With HSE06, we obtain for Si-site Mo in 4H-SiC (4H polytype, charge +1, spin 1/2, on the quasi-cubic site of Si, about Cs symmetry, nucleus: Mo with 4 C at 1.97 to 2.01 Å, part of the defect and with the most spin) a Voronoi spin population of the atom of 0.787 electrons, a PAW-sphere s spin population of the atom of 0.005 electrons, a p contribution to the site's PAW-sphere spin magnetisation of -0.004 electrons and a d-projected spin magnetization within the atom's PAW sphere of 0.697 electrons. Calculations on Si on Hf's site next to Y on Hf's site in HfO2 [Pca21] (charge 0, spin 1/2, about C1 symmetry, nucleus: Si with 4 O at 1.67 to 1.71 Å, part of the defect, 2.77 Å from the atom with the most spin) with r2SCAN on HSE06 geometries (remark: a lower, rearranged state exists; the electron may be partly the host's own) yield a Voronoi spin population of the atom of -0.002 electrons. With DD-PBE0 on HSE06 geometries, we obtain for the N–H complex (N_O–H_i) in cubic Y2O3 [Ia-3] (charge +1, spin 1/2, about C1 symmetry, nucleus: Y with 5 O at 2.19 to 2.34 Å, 1 N at 2.40 Å and 1 H at 2.66 Å, 2.4 Å from the atom with the most spin) (remark: this charge is never the stable one) a Voronoi spin population of the atom of -0.001 electrons. With r2SCAN on HSE06 geometries, we obtain for the F–P complex (F_N–P_N) in α-GaN (charge +1, spin 1/2, about C1 symmetry, nucleus: Ga with 4 N at 1.93 to 1.95 Å, 5.17 Å from the atom with the most spin) (remark: this charge is never the stable one) a Voronoi spin population of the atom of 0.007 electrons.